With r2SCAN, we obtain for Mg3Rh2Ag2 (space group Cmmm) a Rh-4d N(E_F) per eV per Rh atom of 0.38 and an Ag-4d N(E_F) per eV per Ag atom of 0.022.
With r2SCAN, we obtain for Sr6Sn5N2 (space group Pmmn) a distance between the nearest tin and nitrogen atoms of 2.10 Å, a distance between the nearest strontium and nitrogen atoms of 2.42 Å, a closest Sn–Sn contact distance of 2.85 Å and a distance between the nearest strontium and tin atoms of 3.22 Å.
Calculations on LaMnAgGe2 (space group I-4m2) with r2SCAN yield an elastic tensor component C11 of 157 GPa, an elastic tensor component C12 of 40.7 GPa, an elastic tensor component C13 of 59.9 GPa, an elastic tensor component C33 of 133 GPa, an elastic tensor component C44 of 58.7 GPa and an elastic tensor component C66 of 46.5 GPa.
With r2SCAN, we obtain for Ta4AuC2S (space group P-6m2) a DOS at the Fermi level (SOC included) of 0.27 per eV per atom.